DFT results

YIn(BO₃)₂ (#148) by r²SCAN => Vzz(Y) -6.00 ×10²¹ V/m², (Vxx − Vyy)/Vzz at the Y site 0.00, Vzz(In) -2.43 ×10²¹ V/m², (Vxx − Vyy)/Vzz at the In site 0.00, abs(CQ) for In 45.3 MHz, highest pure quadrupole resonance frequency of indium 7.54 MHz
Sc₄AsSe₃ (#139) by r²SCAN => N(EF) 0.45 per eV per atom
La₂Ir₃ZnAl₄ intermetallic (#115) by r²SCAN => bare intraband plasma frequency ħω_p 4.11 eV, unscreened plasma energy (minimum over polarisation directions) 3.07 eV, first (lowest) plasmon energy 14.58 eV, plasmonic quality factor −ε1/ε2 at 633 nm 0.14, absorptance averaged over the solar spectrum in the opaque limit 39 %, fraction of daylight transmitted by a 10-nm-thick film 25 %
CaZr(AsO4)2 (I-4m2) by r²SCAN => mean atoms-in-molecules (AIM) charge on Ca 1.63 e, mean atoms-in-molecules (AIM) charge on Zr 2.78 e, mean atoms-in-molecules (AIM) charge on As 2.84 e, mean atoms-in-molecules (AIM) charge on O -1.26 e
Cs2TcCl2F4 (C2/m) by r2SCAN+rVV10 => antiferromagnetic-to-paramagnetic transition temperature 1.9 K, mean-field ordering temperature 2.9 K, θCW -3.4 K, magnon bandwidth W 0.60 meV, largest spin-wave velocity 0.42 km s⁻¹, spin-wave velocity along the slowest direction 0.17 km s⁻¹
cupric oxide (CuO) (#12) by r2SCAN+U => mean atoms-in-molecules (AIM) charge on Cu 1.17 e, mean atoms-in-molecules (AIM) charge on O -1.17 e
zirconium molybdenum oxide (ZrMoO₄) (#12) by r2SCAN+U => hull distance 67 meV atom⁻¹, volumetric mass density 5.66 g/cm3
YPdPtAu intermetallic (#47) by r²SCAN => G 53.4 GPa, Young modulus 143 GPa, lateral contraction ratio ν 0.34, volumetric mass density 13.7 g/cm3, inverse volume compressibility 151 GPa, A^U 0.19
MnNi₅Al₄ intermetallic (#123) by r²SCAN => magnetisation μ0M 0.47 T, DOS spin polarization at EF -19 %
HfFe₄Ni₁₅ intermetallic (#123) by r²SCAN => plasma energy ħω_p 3.86 eV, Fermi velocity vF (rms) 3.35 ×10⁵ m/s, ρ·λ 15.9 ×10⁻¹⁶ Ω m², plasma frequency along the direction where it is lowest 2.76 eV, ωp,max 4.30 eV, ρλ along the most favorable axis 12.6 ×10⁻¹⁶ Ω m²
aluminum selenide (Al₂Se₅) (#87) by r2SCAN+rVV10 => hull distance 51 meV atom⁻¹, cohesive energy of the solid 3.66 eV/atom, volumetric mass density 4.38 g/cm3
Na3Y2ScTe6 (C2/m) by r2SCAN+rVV10 => volume per atom 30.2 A^3/atom
radium calcium sulfide (Ra₄CaS₅) (#166) by r2SCAN+rVV10 => mean Ra Bader volume 31.7 Å3, mean Ca Bader volume 15.0 Å3, mean S Bader volume 37.5 Å3
Pt₂RhAl intermetallic (#69) by r²SCAN => real part of the dielectric constant at a wavelength of 633 nm 1.5, imaginary permittivity ε″ at 633 nm 28
LiRh2Be2 (P4/mbm) by r²SCAN => mean Li Bader volume 2.9 Å3, mean Rh Bader volume 23.1 Å3, mean Be Bader volume 2.4 Å3
RbMg2Cd2Sb3 (Pmmm) by r2SCAN+SOC => VB split-off energy 0.62 eV, SOC-induced valence-band spin splitting 0.00 meV, linear-in-k valence-band spin-splitting parameter 0.00 eV Å, conduction-band spin splitting 0.00 meV, k-linear conduction-band spin-splitting coefficient 0.00 eV Å